## am-InGaZnO₄, In atom (neighbours O at 2.07, 2.16, 2.18, 2.20 and 2.52 Å; H at 1.86 Å; nearest metal Ga at 3.01 Å; 1.86 Å from the defect) at an O vacancy holding one H (charge -1; as H on metal; the missing O was bonded to 3 In; nearest metals In at 1.9 Å, In at 2.0 Å, In at 2.2 Å, Zn at 3.0 Å and In at 3.1 Å)
DFT-r2SCAN results
remark: such values missed their lab check, which had only other elements; a learned potential made the glass; it may ionize in a larger cell; metals trap two of the electrons, and in HSE06 such forms are almost never as stable as charge +1; the sign means little, as η is near 1
¹¹⁵In quadrupolar coupling constant C_Q: -271 MHz
electric field gradient asymmetry parameter: 0.96